We ran PBEsol on perovskite SrZrO3 with 2 Nd for Sr and 1 Sr vacancy in 8 formula units (lowest arrangement found, stress-free, space group Pm, pseudocubic axes a ≤ b ≤ c, single domain at 0 K and fixed strain) (remark: the same calculation in r2SCAN+rVV10 missed its lab check; the cell is polar, so this may be a frozen ferroelectric's response) and found that its avg. static dielectric constant κ is 30.9, its static dielectric constant ε0 in the a direction is 33.5, its εb(0) is 30.7 and its εc(0) is 28.5.